{"formula": "Mo3ZrS5Te3", "sg": "P3m1, trigonal", "xc": "HSE06+D3(BJ)", "density of states N(E) averaged over approximately EF ± 0.4 eV [states/eV per atom]": 0.140, "degree of spin polarisation around EF [%]": 19.92, "largest on-site spin moment [μ_B]": 0.352}
{"formula": "Al4Pt5PdCa2", "sg": "Cmmm, orthorhombic", "xc": "DFT-PBEsol", "enthalpy of formation [eV/atom]": -1.00}